First-principles data

When a SnTe₄Y₂(001) slab (No. 12) (thickness t = 6.8 Å) is calculated with DFT-HSE06, the work function is 5.54 eV.
When ZrTeS4 (P2/m) is calculated with HISS+SOC, the calculated smallest direct gap is 1.680 eV and the hole mass (harmonic mean over directions) is 0.219 m_e.
When a neutral Rh vacancy (11-fold site) in CaRh6Ge3Sb (P-6m2) (33-atom cell) is calculated with DFT-r2SCAN, the mean outward shift of the defect site's first shell of neighbours is -0.026 Å and the largest shift of a host atom is 0.265 Å.
When CdCl₂F₂Rb₂ (No. 139) is calculated with PET-MAD-S 1.6 (machine-learned potential), the bulk modulus is 29 GPa.
When P substituting for Sb in a sheet of BiSbSeTe2 (1 in 7) is calculated with DFT-r2SCAN (remark: doubtful), the electron affinity is 4.41 eV.
When the neutral point defect Rh_Co in CCoRhY₂ (No. 123) (30-site supercell, all Δμ = 0 relative to the elemental phases) is calculated with SevenNet-l3i5 (machine-learned potential), the defect formation energy is 0.02 eV.
When BiNbTi₆ (No. 38) is calculated with DFT-HSE06, the bulk modulus is 123 GPa.
We ran DFT-r2SCAN on Ag₃AuCu₁₆Hf₄ (No. 215) and found that its density of states within about 0.4 eV of the Fermi level is 0.416 states/eV per atom and its energy of mixing from HfAuCu4 and HfAgCu4 in the F-43m structure is -0.973 meV/atom.